Calculated properties

At the r2SCAN level, an O atom (bonded to 1 Ga and 3 Zn; 3.87 Å from the defect) at interstitial H (charge -1; as a hydroxyl; nearest metals In at 2.6 Å, Zn at 2.6 Å, Ga at 2.7 Å, In at 2.7 Å and In at 2.7 Å) in InGaZnO4 in the amorphous state (remark: not checked against measurements; a learned potential made the glass; metals trap two of the electrons, and in HSE06 such forms are almost never as stable as charge +1; without the cell's charged background, about 0.2 eV higher per unit of positive charge; with the core hole its sign may differ) shows an initial-state oxygen 1s core-electron binding energy minus its mean value in the film without defects of 0.79 eV and an initial-state ΔBE(O 1s) vs. the same atom without the defect of 0.01 eV.
At the r2SCAN level, an O atom (bonded to 1 In, 1 Ga and 1 Zn; 2.94 Å from the defect) at an O vacancy holding one H (charge -1; as H on metal; the missing O was bonded to 2 In and 2 Zn; nearest metals Zn at 1.5 Å, Zn at 2.1 Å, In at 2.5 Å, In at 2.5 Å and In at 2.9 Å) in amorphous phase of In-Ga-Zn-O with 2:1:1 cation stoichiometry (remark: not checked against measurements; a learned potential made the glass; it may ionize in a larger cell; metals trap two of the electrons, and in HSE06 such forms are almost never as stable as charge +1; includes a lasting rearrangement of the glass; without the cell's charged background, about 0.2 eV higher per unit of positive charge; with the core hole its sign may differ) shows an initial-state oxygen 1s core-electron binding energy minus its mean value in the film without defects of -0.25 eV and an initial-state ΔBE(O 1s) vs. the same atom without the defect of -0.11 eV.